DFT results

- Nd-Cu-Cd compound Nd₂Cu₂Cd (P4/mbm): r2SCAN Nd 5d contribution to N(EF) in states per eV per Nd atom 1.43, Cu 3d contribution to N(EF) in states per eV per Cu atom 0.086, Cd 4d contribution to N(EF) in states per eV per Cd atom 0.013
- thorium neptunium nitride Th₃NpN₆ (R-3): r2SCAN first-neighbor distance r(Np–N) 2.18 Å, first-neighbor distance r(Th–N) 2.40 Å